Computed values

Task: estimate the r²SCAN result for the V$_{Sr}^{0}$ defect in tetragonal Ag4 Al3 Sr2 Zn1 (P-4m2) (40-atom host supercell).
Answer: density of states within about 0.4 eV of the Fermi level 0.513 states/eV per atom

Task: estimate the r²SCAN+rVV10 result for the Fe$_{Ga}^{0}$ defect (next to 10 Fe and 2 Ga) in orthorhombic Fe5 Ga3 (Cmmm) (32-atom host supercell).
Answer: density of states within about 0.4 eV of the Fermi level 0.514 states/eV per atom, spin polarisation near the Fermi level -36.49 %, net spin moment of the cell 54.84 μB and largest spin moment on one atom 2.884 μB